- free-standing HfO2 slab (parent phase: polar orthorhombic Pca21, orientation: (101), cation layers: 8), polar axis c, with 1 × (3 O replaced by 2 N) on each face per 36 Å² cell, faces named by its polarization as cut: one-shot HSE06 on r2SCAN+rVV10 orbitals and geometries (remark: not checked against measurements; the film left that phase as it relaxed, and what it became depends on the search) excess energy normalised to surface area, averaged over both sides, taking the crystal and free NH3 and H2O at 0 K as zero 3.406 J m-2, formation energy relative to bulk monoclinic P21/c and gas-phase NH3 and H2O at 0 K 1038.9 meV per cation, energy to replace 3 O of the bare film with 2 N, using NH3 and producing H2O (negative if favored) 3.349 eV
- free-standing ZrO2 slab (parent phase: polar orthorhombic Pca21, orientation: (011), cation layers: 8), c-axis polarization, 1 HF added to each side of the slab, in-plane cell area 38 Å²: r2SCAN+rVV10 (remark: not checked against measurements; includes the effect of the field from its faces' net charge; it may have no barrier to the lower form; only metastable) surface excess energy per unit area relative to the parent crystal and gaseous HF at 0 K, averaged over both sides 0.853 J m-2, relative energy (references: bulk monoclinic P21/c and free HF, 0 K) 286.4 meV per cation, energy relative to the most stable structure found for this film 40 meV per cation
- free-standing Hf0.5Zr0.5O2 slab (parent phase: polar orthorhombic Pca21, orientation: (011), cation layers: 8), spontaneous polarization along c, Hf and Zr on alternating atomic planes, substitutional NH on O sites at 3 per 37 Å² of each surface: HSE06 on r2SCAN+rVV10 geometries (remark: not checked against measurements; includes the effect of the field from its faces' net charge; it may have no barrier to the lower form; only metastable) excess energy normalised to surface area, averaged over both sides, taking the crystal and free NH3 and H2O at 0 K as zero 2.855 J m-2, formation energy relative to bulk monoclinic P21/c and gas-phase NH3 and H2O at 0 K 901.4 meV per cation